Calculated properties

SCAN+rVV10 run on tetragonal MnGaGe (space group P4/nmm), Cr replacing Mn, site fraction 1/8 finished: mean density of states in a window of roughly ±0.4 eV centred on E_F = 0.345 states/eV per atom, spin polarization near the Fermi level = 13.63 %, total magnetization of the cell = 17.03 μB, largest single-site spin moment (m_max) = 2.435 μB
r2SCAN+SOC run on tetragonal Ca2PdZn7 (space group P-4m2) (remark: doubtful) finished: mean density of states in a window of roughly ±0.4 eV centred on E_F = 0.373 states/eV per atom
vdW-DF3-opt1 run on V2W6CN7 (space group P3m1) finished: mean density of states in a window of roughly ±0.4 eV centred on E_F = 0.444 states/eV per atom
HSE06+D3(BJ) run on HfTe2 (space group P63mc), Sc substituting for Hf, 1 in 8 finished: mean density of states in a window of roughly ±0.4 eV centred on E_F = 0.154 states/eV per atom
AM05 run on ThSi2-type yttrium disilicide (space group I41/amd), La replacing Y, site fraction 1/10 finished: mean density of states in a window of roughly ±0.4 eV centred on E_F = 0.467 states/eV per atom
HSE12s run on cubic Ti3HfCN3 (space group Pm-3m), Zr replacing Hf, site fraction 1/4 finished: mean density of states in a window of roughly ±0.4 eV centred on E_F = 0.309 states/eV per atom
PBEsol run on Sc4Pt2AgCu (space group R-3m), neutral Cu-on-Ag antisite, 32-atom cell finished: mean density of states in a window of roughly ±0.4 eV centred on E_F = 0.697 states/eV per atom
MS-B86bl run on triclinic Hf2Ta5MoC6 (space group P1) finished: mean density of states in a window of roughly ±0.4 eV centred on E_F = 0.284 states/eV per atom